Compound  Space group  Case  Theory  Remark  Hole effective mass (harmonic mean over directions) [mₑ]
rhombohedral PbSrNF  R3m  -  GLLB-SC  doubtful  2.970
Mg2Zn3O5  Imm2  +3% biaxial strain in the (010) plane  r2SCAN  doubtful  1.210